* gas-phase abstraction Rh(cod)Cp + H → Rh(cyclo[CH2CH2CHCHCH2CHCHCH])Cp + H2, cod: 1,5-cyclooctadiene: ωB97X-D3(BJ) q_Hirshfeld(Rh) in product 1 0.35 e, length of the new H-H bond in the second product 0.76 angstrom, Mayer bond order (MBO) of the H–H bond formed in the second product 1.00
* abstraction RhH(CO)4(g) + OH(g) → Rh(CO)4(g) + H2O(g): ωB97X-D3(BJ) q_Hirshfeld(Rh) in product 1 0.12 e, length of the new oxygen–hydrogen bond in the second reaction product 0.96 angstrom, Mayer bond order of the new O-H bond in the second product 1.00, Hirshfeld (stockholder) charge on the second product's O atom -0.33 e